Simulation summary

Calculations on a Mg atom occupying a Hf lattice site (MgHf) in ferroelectric orthorhombic HfO2 (charge -1, spin 1/2, about C1 symmetry, nucleus: O with 3 Hf at 2.05 to 2.15 Å, 2.76 Å from the atom with the most spin) with HSE (remark: this charge is never the stable one; the electron may be partly the host's own) yield an isotropic ¹⁷O hyperfine constant A_iso of -5.41 MHz, a ¹⁷O anisotropic hfi parameter (A∥ − a)/2 of -4.32 MHz, an eQV_zz/h at the ¹⁷O nucleus of 2.40 MHz, an EFG asymmetry parameter η of 0.65, a net spin within the atom's Voronoi cell of 0.022 electrons and a PAW-sphere s spin population of the atom of 0.001 electrons. With HSE, we obtain for a Mg atom occupying an Al lattice site neighboring a Mg atom occupying an Al lattice site (MgAl–MgAl) in theta-Al2O3 (charge +1, spin 3/2, on the Al site with 4 O at a mean 1.77 Å and the Al site with 6 O at a mean 1.93 Å, about C1 symmetry, nucleus: O with 3 Al at 1.79 to 1.97 Å, 4.74 Å from the atom with the most spin) an isotropic ¹⁷O hyperfine constant A_iso of -18.6 MHz, a ¹⁷O anisotropic hfi parameter (A∥ − a)/2 of -16.6 MHz, an eQV_zz/h at the ¹⁷O nucleus of -2.29 MHz, an EFG asymmetry parameter η of 0.32, a net spin within the atom's Voronoi cell of 0.293 electrons and a PAW-sphere s spin population of the atom of 0.009 electrons. With r²SCAN on HSE06 geometries, we obtain for Rh on Zr's site in monoclinic ZrO2 [P21/c] (charge +1, spin 1, about C1 symmetry, nucleus: O with 1 Rh at 2.03 Å and 3 Zr at 2.19 to 2.32 Å, 2.03 Å from the atom with the most spin) (remark: in a test radical the isotropic part was over 25% off the all-electron value) an isotropic ¹⁷O hyperfine constant A_iso of -2.32 MHz and a ¹⁷O anisotropic hfi parameter (A∥ − a)/2 of 2.81 MHz.